GGA-PBE gives CsCl-type cesium iodide (#221) (-3.6% biaxial (110) strain at constant perpendicular cell length) an εs of 7.5. In experiments on unstrained CsI (CsCl structure, Pm-3m), the static permittivity is 6.46 (200 K).
GGA-PBEsol gives ZrWMo2N4 (#10) (+1.5% uniaxial deformation along [010]) a calculated band-gap energy of 0.00 eV.
PET-MAD-S 1.6 (machine-learned potential) predicts that magnesium silicon nitride (MgSiN2) (#187) has a V/N of 13.4 Å³ per atom.
PET-OMat-S (machine-learned potential) predicts that SrScSn2Si2 (#38) (-1.5% biaxial (001) strain at constant perpendicular cell length) has an energy difference ΔE with respect to the unstrained lattice of 4.628 meV atom⁻¹ and an average in-plane stress (tensile positive) of -2.130 GPa.
r2SCAN+D3(BJ)-ATM predicts that ZrTi2VSi4 (#47) (6 GPa) has a V/N of 14.1 Å³ per atom.
GW (G₀W₀@PBEsol) predicts that CaCdF4 (#123) (+1.6% (100) biaxial strain) has a calculated band-gap energy of 6.87 eV.
r²SCAN gives SiGe (Cm) (remark: doubtful: it includes the strain energy of another functional's geometry) an enthalpy of formation of 0.02 eV per atom.
GGA-PBE gives AgCuSnBi (#156) an enthalpy of formation of 0.05 eV per atom.
GGA-PBE gives Hf2SnSiO8 (#119) (+3% (001) biaxial strain) (remark: doubtful) a hole effective mass (harmonic mean over directions) of 3.167 mₑ.
r2SCAN+rVV10 gives PZT 50/50 (Pb2ZrTiO6) (#99) (-1.2% (001) biaxial strain) (remark: without LO-TO splitting) a top zone-centre optical mode of 810 cm-1.
PET-OMat-S (machine-learned potential) gives Si3CGe2 (#119) a V/N of 17.4 Å³ per atom.
GFN1-xTB (tight binding) predicts that ZrSi4C5 (I-4) (remark: without LO-TO splitting) has a top zone-centre optical mode of 717 cm-1.
PET-OMAD-S+D3(BJ) (machine-learned potential) predicts that InGaTe2 (P-6m2) has an enthalpy of formation of -0.22 eV per atom.
GGA-PBE predicts that Mg2GaAl3O8 (C2/m) (remark: doubtful) has a hole effective mass (harmonic mean over directions) of 1.099 mₑ.
PBE+D3(BJ) gives Sb3B5N8 (#156) (remark: doubtful) an enthalpy of formation of 0.17 eV per atom.
GGA-PBEsol predicts that Hf2W3N5 (#166) (remark: doubtful) has a density of states within about 0.2 eV of the Fermi energy of 0.499 states/eV per atom.
GGA-PBEsol predicts that Mn3Fe3Sn2 (#187) has a density of states within about 0.2 eV of the Fermi energy of 0.784 states/eV per atom, a near-EF spin polarization of 27.30 % and a maximum spin magnetic moment on a single atom of 1.874 μB.
rSCAN gives HgI (Pm-3m) (remark: doubtful: it includes the strain energy of another functional's geometry) an E − E(I4/mmm) of 313.1 meV atom⁻¹.
PET-OMat-S+D3(BJ) (machine-learned potential) gives KCuH3 (#140) (-1.2% uniaxial deformation along [110]) (remark: doubtful: the cells may differ in a second way, such as a distortion that only some of them made, so their differences needn't come from the stated change; without LO-TO splitting) a top zone-centre optical mode of 1534 cm-1.
LDA predicts that Na2PdC2 (#164) has a frequency of the lowest Γ-point optical mode (negative values denote imaginary frequencies) of 93.18 cm-1.
LDA gives Ag2SiTeO6 (#146) (+1.2% (0001) biaxial strain) (remark: doubtful: the gap is so narrow that the bands may be inverted) a hole effective mass (harmonic mean over directions) of 1.580 mₑ.
GGA-PBEsol predicts that FePdNi6 (P4/mmm) (+3% biaxial strain in the (001) plane) has a unit-cell edge length a of 3.648 Å, a c of 6.788 Å, a crystal density of 9.457 g/cm3, a mean nearest-neighbor separation of 2.466 Å, a shortest Ni–neighbor distance in the first coordination shell of 2.439 Å and a longest Ni–neighbour distance in the first coordination sphere of 2.579 Å.
r²SCAN predicts that Mg3CdZn2Te6 (#6) has an average Te-site bond length (4 nearest neighbors) of 2.757 Å.
GGA-PBE predicts that holmium oxytelluride (Ho2O2Te) (#164) (constrained to the Ho2O2Se lattice) has a magnetic moment of 1.56 μB per atom.